Simulation summary

r²SCAN+rVV10 run on TlCd₂InCl₈ (space group C2/m) finished: energy above hull = 82 meV/atom, cohesive energy = 2.85 eV/atom, density = 4.19 g/cm³, formation energy with spin-orbit coupling = -1.320 eV/atom
r²SCAN with HSE06 band edges run on Cu6Zn3As4S12 (space group R3), N on S's site, site 9b at 0.11 0.36 0.74 finished: transition level above valence band (0/-1) = 0.07 eV, transition level below conduction band (0/-1) = 1.57 eV
r²SCAN+rVV10 run on GdBiI₆ (space group C2) finished: shortest contact between layers = 4.24 Å
r²SCAN+rVV10 with HSE06 band edges run on GeSb₄Se₇ (space group P3̄m1), Vac_Se, Wyckoff 2d, x = 1/3, y = 2/3, z = 0.65, chemical potentials most favourable to this defect (remark: further charges may be stable) finished: formation energy with Fermi level in mid gap = 1.00 eV
r²SCAN run on SrRu2Zn2B (space group P4/mmm), (101) surface, ending in RuB over Zn and, on the other side, ending in Zn over SrRu finished: mean surface energy = 1.55 J/m², mean tensile surface stress averaged over directions = 1.1 N/m
r²SCAN+rVV10 with HSE06 band edges run on AgZn2AlTe4 (space group I-42m), Zn on Ag's site (remark: further charges may be stable) finished: transition level above valence band (+1/-1) = 2.01 eV, transition level below conduction band (+1/-1) = 0.07 eV
r²SCAN with HSE06 band edges run on SrLa₂O₄ (space group Fd3̄m), Sr_La (remark: further charges may be stable) finished: zero phonon line (electron capture at charge 0) = 4.26 eV, relaxation energy (electron capture at charge 0) = 0.86 eV, mean phonon energy (electron capture at charge 0) = 41 meV, lower bound on the Huang Rhys factor (electron capture at charge 0) = 20.7, classical barrier to nonradiative capture (electron capture at charge 0) = 3.39 eV, emission peak if radiative (electron capture at charge 0) = 3.40 eV
r²SCAN run on La₆PtAg₅(010) slab (space group Cmmm), terminated by Ag over Ag and 2 La finished: surface energy = 0.77 J/m²
r²SCAN with HSE06 band edges run on La3AgSiS7 (space group P63), S on Si's site, in the growth that favours it most finished: formation energy with Fermi level in mid gap = 1.98 eV
HSE06 run on HgCd3S4 (space group P-43m), interstitial H finished: transition level above valence band (+1/0) = 1.65 eV, transition level below conduction band (+1/0) = 0.01 eV
r²SCAN+U run on CsV(SO₄)₂(0001) slab (space group P3̄), terminated by a half layer of Cs over O, from the bulk band edges finished: electron affinity = 2.53 eV
r²SCAN+rVV10 with HSE06 band edges run on Sb₄(P₂Se₆)₃ (space group P2₁/c), Vac_Sb, 4e site at (0.39, 0.21, 0.64), most favorable growth conditions for the defect (remark: further charges may be stable) finished: formation energy with Fermi level at valence band top (charge +3) = 0.67 eV, formation energy with Fermi level at valence band top (charge +2) = 0.41 eV, formation energy with Fermi level at valence band top (charge +1) = 0.64 eV, formation energy with Fermi level at valence band top (charge -1) = 1.97 eV, formation energy with Fermi level at valence band top (charge -2) = 2.88 eV, formation energy with Fermi level at valence band top (charge -3) = 3.78 eV
r²SCAN run on Heusler Ir₂MnGa, Ga_Mn–Mn_Ga double antisite, charge: 0 finished: energy to exchange two nearby atoms = 0.36 eV
r²SCAN+rVV10 with HSE06 band edges run on BiSiTe₃ (space group P3̄1m), Vac_Si (remark: further charges may be stable) finished: transition level above valence band (+2/0) = 0.17 eV, transition level below conduction band (+2/0) = 1.01 eV, transition level above valence band (0/-2) = 0.22 eV, transition level below conduction band (0/-2) = 0.96 eV, transition level above valence band (-2/-3) = 1.02 eV, transition level below conduction band (-2/-3) = 0.16 eV
r²SCAN+rVV10 with HSE06 band edges run on Ge4Se9 (space group Pca21), P on Se's site, site 4a at 0.18 0.54 0.81 finished: zero phonon line (electron capture at charge 0) = 1.39 eV, relaxation energy (electron capture at charge 0) = 0.59 eV, mean phonon energy (electron capture at charge 0) = 22 meV, lower bound on the Huang Rhys factor (electron capture at charge 0) = 26.5, classical barrier to nonradiative capture (electron capture at charge 0) = 0.28 eV, emission peak if radiative (electron capture at charge 0) = 0.81 eV
r²SCAN with HSE06 band edges run on Bi₂Si₃O₉ (space group P6₃/m), Siᵢ finished: zero phonon line (hole capture at charge +2) = 2.63 eV, relaxation energy (hole capture at charge +2) = 1.90 eV